At the PET-OMAD-S (machine-learned potential) level, triclinic SrCaMg4Al4N8 (#1) shows a Hill-averaged shear modulus GH of 74.17 GPa, a modulus of elasticity (Hill average) of 186.2 GPa, a highest Γ-point phonon frequency of the simulation cell of 766.3 cm⁻¹, a CaMg2Al2N4–SrMg2Al2N4 mixing energy (Cm endmembers as reference) of 2.863 meV atom⁻¹, a Poisson's ratio (Voigt–Reuss–Hill average) of 0.256 and a longitudinal wave velocity of the polycrystalline aggregate of 8.180 km s⁻¹.

At the DFT (r2SCAN) level, monoclinic intermetallic La2HfZrPt2 (#15) shows a unit-cell edge length a of 9.462 Å, a b lattice parameter of 13.78 Å and a lattice parameter c of 6.689 Å.

At the mBJ level, a Mo substitutional on Ge in tetragonal Mg2GeO4 (magnesium orthogermanate) (#141) (1-in-4 replacement) shows a total spin magnetic moment of the cell of 2 Bohr magnetons and a maximum local spin moment of 1.596 Bohr magnetons.

According to PET-MAD-S 1.6 (machine-learned potential), monoclinic intermetallic TaPd3 (#11) has a Hill-averaged shear modulus GH of 79.36 GPa, a modulus of elasticity (Hill average) of 209.7 GPa, a Poisson's ratio (Voigt–Reuss–Hill average) of 0.321, a longitudinal wave velocity of the polycrystalline aggregate of 4.697 km s⁻¹, a transverse acoustic velocity vT in polycrystalline form of 2.411 km s⁻¹ and an elastic Debye temperature θD of 324.5 K.

At the PET-OMat-S (machine-learned potential) level, tetragonal rhodium tungsten oxide Rh2WO6(001) (#136) (9.0-Å-thick slab) shows a specific surface energy of 1.42 J m⁻².

According to DFT-PBEsol, orthorhombic intermetallic Nb3Pd (#65) has a near-Fermi-level density of states (DOS, window half-width ≈ 0.2 eV) of 0.845 states/eV per atom and a ⟨vF⟩ of 4.558 10⁵ m/s.

At the hybrid DFT (HSE06) level, an In substitutional on Zn (site 2 of 3) in wadsleyite-type zinc silicate (1-in-8 replacement) (remark: doubtful: it includes the strain energy of another functional's geometry) shows a substitutional energy of 2.48 eV.

At the HISS level, Sb substituting for Cr in WCrMn4 (F-43m) (1 in 4) shows a near-Fermi-level density of states (DOS, window half-width ≈ 0.4 eV) of 0.584 states/eV per atom.

At the DFT-PBEsol level, a P substitutional on S (site 5 of 5) in rhombohedral cadmium zinc sulfide Cd3Zn2S5 (#160) (dopant: P, 20%) shows a unit-cell edge length a of 3.943 Å, a lattice parameter c of 49.88 Å, a ⟨dNN⟩ (dopant site, 4-fold coordination) of 2.420 Å and a relative change in volume per atom of -0.175 %.

According to r2SCAN+D3(BJ), a Sc substitutional on Ca in orthorhombic calcium zinc hafnium nitride CaZnHf2N4 (#63) (1-in-4 replacement) has a substitutional energy of -0.09 eV.

At the MACE-MPA-0 (machine-learned potential) level, a neutral Te vacancy (next to 4 Cd) in monoclinic Cd3Hg2Se2Te3 (#8) (30-atom supercell, referenced to the pure elements) shows an energy of formation of 2.45 eV.

According to DFT-PBEsol, a neutral Pt vacancy (site 3 of 7) in monoclinic Pt7PdGe2Si6 (#6) (32-atom supercell, referenced to the pure elements) has an energy of formation of 1.41 eV.

According to hybrid DFT (HSE06), tetragonal intermetallic Pt4Cu5 (#139) has a calculated band gap Eg of 0.00 eV.

According to DFT (r2SCAN), a Ge substitutional on Fe in L12 Fe3Pt (#221) (1-in-24 replacement) (remark: doubtful: the cells may differ in a second way, such as a distortion that only some of them made, so their differences needn't come from the stated change) has a near-Fermi-level density of states (DOS, window half-width ≈ 0.4 eV) of 0.705 states/eV per atom, a spin polarisation near the Fermi level of -67.94 %, a total spin magnetic moment of the cell of 70.58 Bohr magnetons and a maximum local spin moment of 3.186 Bohr magnetons.

According to DFT (r2SCAN), a neutral Sc vacancy (14-fold site) in triclinic scandium selenide Sc3Se (#1) (32-atom host supercell, Sc-rich regime) has an energy of formation of 1.99 eV.

At the GW (G0W0 from r2SCAN) level, monoclinic Sr6SeTe5 (#12) shows a calculated maximum gap around the Fermi energy of 2.987 eV and a calculated electronic gap between occupied and empty levels of 2.987 eV.